Compound	Symmetry	Case	Theory	Remark	Result
α-quartz SiO₂	-	N incorporated on the O sublattice complexed with B incorporated on the Si sublattice, charge -1, spin 1/2, about C1 symmetry, nucleus: Si with 3 O at 1.63 Å and 1 N at 1.69 Å, 1.69 Å from the atom with the most spin	DD-PBE0 on HSE06 geometries	-	∫(ρ↑ − ρ↓) dV over the atom's Voronoi cell 0.022 electrons
zincblende SiC	-	vacancy on the Si sublattice, 3C polytype, charge +1, spin 1/2, about C2v symmetry, nucleus: C with 3 Si at 1.84 to 1.85 Å, with the most spin, mean of 2 alike	r2SCAN on HSE06 geometries	a lower, rearranged state exists; the state is in doubt; may be spin-contaminated	∫(ρ↑ − ρ↓) dV over the atom's Voronoi cell 0.680 electrons
zinc-blende SiGe	F-43m	vacancy of Ge next to a vacancy of Si, an ordered alloy, charge -3, spin 1/2, about C1 symmetry, nucleus: Si with 3 Ge at 2.41 to 2.51 Å, 4.28 Å from the atom with the most spin	r2SCAN on HSE06 geometries	sensitive to the k-mesh	∫(ρ↑ − ρ↓) dV over the atom's Voronoi cell 0.056 electrons
diamond cubic Si	Fd-3m	C on Si's site next to interstitial N, charge 0, spin 1/2, about C1 symmetry, nucleus: C with 4 Si at 1.91 to 2.01 Å, part of the defect, 1.91 Å from the atom with the most spin	r2SCAN on HSE06 geometries	-	∫(ρ↑ − ρ↓) dV over the atom's Voronoi cell 0.032 electrons
monoclinic HfO₂	P2₁/c, no. 14	S incorporated on the O sublattice, charge +3, spin 1/2, on the O site with 3 Hf at a mean 2.08 Å, about C1 symmetry, nucleus: Hf with 7 O at 2.02 to 2.24 Å and 1 S at 3.23 Å, 3.23 Å from the atom with the most spin	DD-PBE0 on HSE06 geometries	this charge is never the stable one	∫(ρ↑ − ρ↓) dV over the atom's Voronoi cell 0.003 electrons
InP	-	vacancy on the In sublattice, charge 0, spin 1/2, about Cs symmetry, nucleus: P with 3 P at 2.25 Å, part of the defect, 5.2 Å from the atom with the most spin	DD-PBE0 on HSE06 geometries	a lower, rearranged state exists; the state is in doubt	∫(ρ↑ − ρ↓) dV over the atom's Voronoi cell 0.001 electrons
sapphire (Al₂O₃)	-	Fe incorporated on the Al sublattice, charge -2, spin 3/2, about C3 symmetry, nucleus: Fe with 6 O at 2.02 to 2.29 Å, part of the defect and with the most spin	DD-PBE0 on HSE06 geometries	-	∫(ρ↑ − ρ↓) dV over the atom's Voronoi cell 2.825 electrons
A-type La₂O₃	-	vacancy on the O sublattice complexed with a vacancy on the O sublattice, charge -3, spin 3/2, on the O site with 4 La at a mean 2.39 Å and the O site with 4 La at a mean 2.39 Å, about C2h symmetry, nucleus: La with 6 O at 2.37 to 2.84 Å, 3.72 Å from the atom with the most spin, mean of 4 alike	DD-PBE0 on HSE06 geometries	the ground state is unsure	∫(ρ↑ − ρ↓) dV over the atom's Voronoi cell 0.160 electrons
monoclinic Ga₂O₃	-	H interstitial complexed with C incorporated on the O sublattice, charge 0, spin 1/2, on the O site with 3 Ga at a mean 1.91 Å, about Cs symmetry, nucleus: Ga with 4 O at 1.83 to 1.87 Å, 3.51 Å from the atom with the most spin, mean of 2 alike	DD-PBE0 on HSE06 geometries	this charge is never the stable one	∫(ρ↑ − ρ↓) dV over the atom's Voronoi cell -0.001 electrons
InGaZnO₄	P2/m, no. 10	F interstitial complexed with Sn incorporated on the Ga sublattice, Ga and Zn ordered in rows, charge +1, spin 1/2, about Cs symmetry, nucleus: Ga with 5 O at 1.90 to 2.01 Å, 2.01 Å from the atom with the most spin	PBEsol on HSE06 geometries	-	∫(ρ↑ − ρ↓) dV over the atom's Voronoi cell -0.007 electrons
Ge	-	O interstitial complexed with a monovacancy, at the measured lattice, charge -1, spin 1/2, about Cs symmetry, nucleus: Ge with 4 Ge at 2.45 to 2.49 Å, 7.51 Å from the atom with the most spin	PBEsol on HSE06 geometries	probably depends on the cell's size; sensitive to the k-mesh	∫(ρ↑ − ρ↓) dV over the atom's Voronoi cell 0.019 electrons
hafnon (HfSiO₄)	-	vacancy on the O sublattice, charge -1, spin 1/2, about Cs symmetry, nucleus: Hf with 7 O at 2.14 to 2.76 Å, with the most spin	PBEsol on HSE06 geometries	this charge is never the stable one	∫(ρ↑ − ρ↓) dV over the atom's Voronoi cell 0.355 electrons
cubic Y₂O₃	Ia-3, no. 206	N incorporated on the O sublattice, charge +2, spin 1/2, about C1 symmetry, nucleus: Y with 5 O at 2.17 to 2.28 Å and 1 N at 2.55 Å, 2.55 Å from the atom with the most spin, mean of 2 alike	DD-PBE0 on HSE06 geometries	-	∫(ρ↑ − ρ↓) dV over the atom's Voronoi cell 0.018 electrons
beta-Si3N4	P63/m	Fe on Si's site, charge -1, spin 5/2, about Cs symmetry, nucleus: Fe with 4 N at 1.89 to 1.90 Å, part of the defect and with the most spin	DD-PBE0 on HSE06 geometries	-	∫(ρ↑ − ρ↓) dV over the atom's Voronoi cell 4.101 electrons
ordered Hf₀.₅Zr₀.₅O₂	Pc, no. 7	F incorporated on the O sublattice, polar orthorhombic phase, Hf and Zr in alternate (001) planes, charge 0, spin 1/2, on the O site with 1 Hf and 2 Zr at a mean 2.11 Å, about C1 symmetry, nucleus: Hf with 7 O at 2.04 to 2.27 Å, 3.49 Å from the atom with the most spin	HSE06	-	∫(ρ↑ − ρ↓) dV over the atom's Voronoi cell 0.006 electrons; Nd↑ − Nd↓ in the atom's PAW sphere 0.006 electrons
m-ZrO₂	-	Fe incorporated on the Zr sublattice, charge 0, spin 2, about C1 symmetry, nucleus: Zr with 7 O at 2.04 to 2.27 Å, 3.15 Å from the atom with the most spin	r2SCAN on HSE06 geometries	the ground state is unsure	∫(ρ↑ − ρ↓) dV over the atom's Voronoi cell 0.002 electrons
GaN	-	vacancy on the Ga sublattice, charge -1, spin 1, about Cs symmetry, nucleus: Ga with 4 N at 1.92 to 1.95 Å, 1.93 Å from the atom with the most spin, mean of 2 alike	PBEsol on HSE06 geometries	-	∫(ρ↑ − ρ↓) dV over the atom's Voronoi cell 0.000 electrons
sinoite (Si₂N₂O)	-	H interstitial complexed with P incorporated on the Si sublattice, charge -1, spin 1/2, about C1 symmetry, nucleus: Si with 1 O at 1.62 Å and 3 N at 1.73 to 1.74 Å, 3.11 Å from the atom with the most spin	DD-PBE0 on HSE06 geometries	this charge is never the stable one	∫(ρ↑ − ρ↓) dV over the atom's Voronoi cell 0.006 electrons
bixbyite In2O3	Ia-3	Y on In's site, charge +1, spin 1/2, on the In site with 6 O at a mean 2.19 Å, about C2 symmetry, nucleus: Y with 6 O at 2.19 to 2.30 Å, part of the defect, 3.69 Å from the atom with the most spin	r2SCAN on HSE06 geometries	-	∫(ρ↑ − ρ↓) dV over the atom's Voronoi cell 0.000 electrons
GaAs	-	Cl incorporated on the As sublattice, charge +1, spin 1/2, about C3v symmetry, nucleus: Ga with 3 As at 2.45 to 2.46 Å, with the most spin	r2SCAN on HSE06 geometries	this charge is never the stable one	∫(ρ↑ − ρ↓) dV over the atom's Voronoi cell 0.407 electrons